transition-state theory on optB88-vdW//r2SCAN+rVV10 run on a-SiO2 with a surface OH coverage of 4.1 per nm², reaction Ru(PhEt)(Et-chd) → Ru(PhEt)* + Et-chd (Ru(PhEt)(Et-chd) = (1-ethyl-1,4-cyclohexadiene)(ethylbenzene)ruthenium) at a full inhibitor layer of butylphosphonic acid (bound by BuPO3H2 + OH* → PC4H10O3* + H2O; 3.4 per nm²), less one molecule per cell,, surface cell area 1.45 nm², p = 10 Pa (remark: not checked against measurements; from a constrained structure, not a true saddle; one patch of a glass that a learned potential made; the constraint may raise the top; the slab has a lower form; the true top may be higher; with estimated vibrations) finished: log10 of the rate constant from the adsorbed state in s⁻¹ at 250 °C = -17.2